Calculated properties

## strontium zirconium oxide (Sr₂Zr₃O₈) (C2/m, monoclinic)
rigid-ion Morse (force field) results
lowest optical phonon at the zone centre (negative if imaginary): 107.0 cm⁻¹

## yttrium nickel phosphide (YNiP₂) (I-4m2, tetragonal)
MACE-MPA-0 (machine-learned potential) results
lowest optical phonon at the zone centre (negative if imaginary): 125.4 cm⁻¹